B$_6$N$_5$P [P$\bar{6}$m2] by rev-vdW-DF2 => harmonic mean of the directional hole effective masses 0.089 mₑ
Fe$_{13}$Er$_3$C$_2$ [P6/mmm] by GGA-PBE => cell parameter a 5.021 Å, c-axis lattice parameter 10.73 Å
Ti$_2$ZrBa$_3$Se$_9$ [P4mm], +1.2% biaxial strain in the (100) plane by GGA-PBEsol => c-axis lattice parameter 15.41 Å, calculated density 5.517 g/cm^3, mean distance to the closest neighbouring atom 2.679 Å, shortest bond length from Zr to its first coordination sphere 2.520 Å, longest Zr–neighbour distance in the first coordination sphere 2.838 Å, strain perpendicular to the (100) plane -1.505 %
MgCdZn2O4 [Imm2] by mBJ (remark: doubtful: the cells may differ in a second way, such as a distortion that only some of them made, so their differences needn't come from the stated change) => electron effective mass 0.34 mₑ